* gaseous MoBr, name: molybdenum monobromide: PBE0-D3(BJ)//ωB97X-D3(BJ) (remark: not checked against measurements; includes a large, rough spin-orbit shift) ionization energy without geometry relaxation 8.12 eV, AIE 8.08 eV
* gaseous RuOF4, name: tetrafluorooxoruthenium: ωB97M-V//ωB97X-D3(BJ) (remark: not checked against measurements; unsure, as CCSD(T) disagrees) ionization energy without geometry relaxation 12.41 eV
* gaseous Au(OH), name: hydroxogold: ωB97M-V//ωB97X-D3(BJ) (remark: not checked against measurements) ionization energy without geometry relaxation 9.80 eV, AIE 9.74 eV, EA_v 1.42 eV, adiabatic EA 1.54 eV, anion VDE 1.72 eV
* gaseous Si(NCO)3, name: tris(isocyanato)silicon: CCSD(T)//ωB97X-D3(BJ) (remark: not checked against measurements) ionization energy without geometry relaxation 8.66 eV, AIE 7.24 eV, EA_v 1.92 eV, adiabatic EA 2.95 eV, anion VDE 3.87 eV
* gaseous SiHFClI, name: chlorofluoroiodosilane: ωB97M-V//ωB97X-D3(BJ) ionization energy without geometry relaxation 10.18 eV, AIE 9.80 eV
* gaseous Sn(NHMe)4, name: tetrakis(methylamido)tin: B2GP-PLYP-D3(BJ)//ωB97X-D3(BJ) (remark: not checked against measurements) ionization energy without geometry relaxation 8.09 eV, AIE 7.51 eV, adiabatic EA 0.10 eV, anion VDE 1.38 eV
* gaseous BF2I, name: difluoroiodoborane: ωB97M-V//ωB97X-D3(BJ) ionization energy without geometry relaxation 10.35 eV, AIE 10.11 eV
* gaseous BEtCl, name: chloro(ethyl)boron: B2GP-PLYP-D3(BJ)//ωB97X-D3(BJ) (remark: not checked against measurements) ionization energy without geometry relaxation 7.86 eV, EA_v 0.01 eV, adiabatic EA 0.58 eV, anion VDE 1.08 eV
* gaseous Cu(OH), name: hydroxocopper: B2GP-PLYP-D3(BJ)//ωB97X-D3(BJ) (remark: not checked against measurements) ionization energy without geometry relaxation 9.52 eV, AIE 9.44 eV, EA_v 0.93 eV, adiabatic EA 0.94 eV, anion VDE 1.03 eV
* gaseous Ta(NtBu)(NEtMe)2, name: (tert-butylimido)bis(ethylmethylamido)tantalum: PBE0-D3(BJ)//ωB97X-D3(BJ) (remark: not checked against measurements) ionization energy without geometry relaxation 6.26 eV, adiabatic ionisation energy to the rearranged cation 5.54 eV, EA_v 0.32 eV, adiabatic EA 0.43 eV, anion VDE 0.45 eV
* gaseous Os(OH), name: hydroxoosmium: ωB97M-V//ωB97X-D3(BJ) (remark: not checked against measurements; includes a large, rough spin-orbit shift) ionization energy without geometry relaxation 8.43 eV
* gaseous SbEt, name: ethylantimony: CCSD(T)//ωB97X-D3(BJ) (remark: not checked against measurements) ionization energy without geometry relaxation 7.91 eV, AIE 7.85 eV, EA_v 0.98 eV, adiabatic EA 1.05 eV, anion VDE 1.02 eV
* gaseous V(NMe2)2, name: bis(dimethylamido)vanadium: PBE0-D3(BJ)//ωB97X-D3(BJ) (remark: not checked against measurements) ionization energy without geometry relaxation 6.41 eV, AIE 6.00 eV, EA_v 0.05 eV
* gaseous SiPhCl3, name: trichloro(phenyl)silane: ωB97M-V//ωB97X-D3(BJ) (remark: not checked against measurements) ionization energy without geometry relaxation 9.58 eV, AIE 9.26 eV, adiabatic EA 0.35 eV, anion VDE 2.48 eV
* gaseous CH2FCH2, name: 2-fluoroethyl radical: CCSD(T)//ωB97X-D3(BJ) (remark: not checked against measurements) ionization energy without geometry relaxation 9.24 eV, adiabatic ionisation energy to the rearranged cation 7.74 eV, EA_v 0.08 eV, adiabatic electron affinity for forming the anion as weakly bound fragments 1.89 eV, negative-ion vertical detachment energy (ion made up of loosely held fragments) 3.88 eV
* gaseous GaCl(NH2)2, name: diamidochlorogallium: B2GP-PLYP-D3(BJ)//ωB97X-D3(BJ) ionization energy without geometry relaxation 9.59 eV
* gaseous SrCl2, name: strontium dichloride: B2GP-PLYP-D3(BJ)//ωB97X-D3(BJ) (remark: not checked against measurements) ionization energy without geometry relaxation 10.23 eV, AIE 9.27 eV, EA_v 0.97 eV, adiabatic EA 1.11 eV, anion VDE 1.24 eV
* gaseous Te(OH)(OEt), name: ethoxo(hydroxo)tellurium: B2GP-PLYP-D3(BJ)//ωB97X-D3(BJ) (remark: not checked against measurements) ionization energy without geometry relaxation 8.27 eV, AIE 7.94 eV, adiabatic EA 1.09 eV, anion VDE 2.60 eV
* gaseous GaCl(NH3), name: amminechlorogallium: PBE0-D3(BJ)//ωB97X-D3(BJ) (remark: not checked against measurements) ionization energy without geometry relaxation 8.65 eV, AIE 8.01 eV
* gaseous W(O)H, name: hydridooxotungsten: CCSD(T)//ωB97X-D3(BJ) (remark: not checked against measurements) ionization energy without geometry relaxation 8.24 eV, AIE 7.81 eV, EA_v 1.47 eV, adiabatic EA 1.52 eV, anion VDE 1.51 eV
* gaseous ZnCl(OtBu), name: (tert-butoxo)chlorozinc: ωB97M-V//ωB97X-D3(BJ) (remark: not checked against measurements) ionization energy without geometry relaxation 9.68 eV, AIE 9.23 eV, adiabatic EA 0.77 eV, anion VDE 2.10 eV
* gaseous AsEt2, name: diethylarsenic: r2SCAN-D4//ωB97X-D3(BJ) (remark: not checked against measurements) ionization energy without geometry relaxation 7.88 eV, EA_v 0.57 eV, adiabatic EA 0.74 eV, anion VDE 0.76 eV
* gaseous Mn(MeCp)(CO), name: carbonyl(methylcyclopentadienyl)manganese: ωB97M-V//ωB97X-D3(BJ) (remark: not checked against measurements) ionization energy without geometry relaxation 6.46 eV
* gaseous FeMe, name: methyliron: CCSD(T)//ωB97X-D3(BJ) (remark: not checked against measurements; spin-contaminated) ionization energy without geometry relaxation 7.04 eV, AIE 7.04 eV, EA_v 0.84 eV, adiabatic EA 0.91 eV, anion VDE 0.98 eV